Computed values

According to rev-vdW-DF2, cyclo[CH$_{2}$CH$_{2}$CH$_{2}$CH$_{2}$CHCH](ads) on Mo(321) has a zero-point energy change on adsorption of -0.08 eV, a net Bader charge on the adsorbate of -0.65 e, a work function change on adsorption (one adsorbate per 1.11 nm²) of -0.67 eV and a highest harmonic wavenumber of the adsorbate of 2985 cm-1. According to DFT (r2SCAN), an In atom (bonded to 5 O at 2.06 to 2.22 Å) in amorphous In-Ga-Zn-O (In:Ga:Zn = 1:3:2) (non-defective cell, melt-quench realization 7) (remark: such values missed their lab check, which had only other elements; a learned potential made the glass) has a quadrupole coupling C_Q of ¹¹⁵In of -95 MHz and a field-gradient asymmetry η of 0.60. At the r2SCAN+rVV10//rev-vdW-DF2 level, the reaction CCCC* → 2 C2* on Ni-terminated δ-Ni2Si(100) (axes b < a < c) (remark: not checked against measurements) shows a reaction energy (each species adsorbed separately) of -0.31 eV. At the B2GP-PLYP-D3(BJ)//ωB97X-D3(BJ) level, the gas-phase dissociative ionization e⁻ + Si(OMe)(OEt) → Si(OMe)⁺ + OEt + 2 e⁻ (remark: not checked against measurements; a structure keeps a stray imaginary mode) shows a thermochemical threshold energy at 0 K of 10.90 eV. According to HSE06 on r2SCAN geometries, a Zn atom (bonded to 4 O at 1.93 to 2.03 Å) in non-crystalline InGaZnO$_{4}$ formed by cooling at 3 kelvin per picosecond (non-defective cell, melt-quench realization 2) (remark: such values missed their lab check; a learned potential made the glass) has a quadrupole coupling C_Q of ⁶⁷Zn of 14.7 MHz. According to r2SCAN+rVV10, V_O at the 180° domain wall parallel to (100) in the polar orthorhombic Pca2₁ phase of Hf$_{0.5}$Zr$_{0.5}$O$_{2}$ (with the tetragonal pattern reversed and the polar layers in register, cations ordered in planes that alternate along c, charge +2, defect at (0.25, 0.25, 0.25) of the non-polar parent's cell, 4-fold O site, one defect per 51 Å² of wall) (remark: not checked against measurements; uncorrected for its images' field, which can attract the wall) has a size of its energy difference between the two domains of 0.061 eV. According to scalar-relativistic PBE0, the argon–bismuth neutral-atom pair in isolation (lowest electronic state found, classical scattering, repulsive part of the potential, vs. center-of-mass energy) (remark: not checked against measurements) has a momentum-transfer cross section (at 100 eV) of 5.07 Å², a momentum-transfer cross section (at 300 eV) of 3.03 Å², a momentum-transfer cross section (at 1000 eV) of 1.59 Å² and a momentum-transfer cross section (at 3000 eV) of 0.810 Å². According to r2SCAN+rVV10, Hf(NEtMe)4 adsorbed on Si(100)-(2×1), with one OH and one H on each dimer, and every OH on the same side of the row (molecular adsorbate, areal density 0.42 nm⁻²) (remark: at best metastable, as a reacted form is lower in r2SCAN+rVV10) has a deformation energy of the surface of 0.34 eV, a deformation energy of the adsorbate of 0.45 eV, an interaction energy of the deformed adsorbate and surface of -1.85 eV and a nonlocal dispersion term of the adsorption energy of -0.69 eV. According to DFT (PBEsol), monoclinic (P21/c) ZrO2 with Ti on 6.25% of the cation sites (clamped to the polar phase's (111) plane at +2% biaxial strain, in its own lowest orientation, one quasi-random Zr30Ti2O64 cell) (remark: not checked against measurements) has a shortest edge of the pseudocubic cell of 4.940 Å, a middle edge of the pseudocubic cell of 5.109 Å and a longest edge of the pseudocubic cell of 5.314 Å. According to ωB97M-V without VV10//ωB97X-D3(BJ), gaseous Ge(NHMe)(NEtMe) (name: (ethylmethylamido)(methylamido)germanium) has a dipole moment of 1.27 D. According to DFT (r2SCAN), a carbon dopant on a silicon site in NiSi$_{2}$ (Fm$\bar{3}$m, No. 225) (remark: not checked against measurements; the real crystal may never be dilute in its defects) has a formation energy relative to that of C's most stable site (extreme Ni-rich limit, where a native defect costs no energy) of 0.32 eV, a formation energy relative to that of C's most stable site (extreme Si-rich limit, where a native defect costs no energy) of 2.57 eV and a formation energy relative to that of C's most stable site (chemical potentials midway between their two extremes) of 1.45 eV. At the DFT (r2SCAN) level, an O vacancy near the amorphous-Al$_{2}$O$_{3}$/bixbyite-In$_{2}$O$_{3}$(001) interface (2.4 Å into the bixbyite In2O3 from interface 1, total charge +1, reaction: H in the O vacancy → the vacancy + H on a nearby anion) (remark: one path at one site in one model; the products have a lower arrangement; not checked against measurements) shows a reverse barrier of 0.70 eV and a reaction energy (final less initial state) of 0.98 eV.